| Formula | Symmetry | Theory | Result |
|---|---|---|---|
| trigonal As2CaCd5Cl6 | #164 | r2SCAN+rVV10 | bulk modulus 36 GPa |
| tetragonal Al8Si | #139 | r2SCAN | volume 15.6 Å³ per atom |
| orthorhombic CsN8Sr4 | #69 | r2SCAN+rVV10 | energy of formation -0.62 eV per atom |
| NbTeSeBr2 | P-1 | r2SCAN+D4 | net moment 0.00 μB per atom |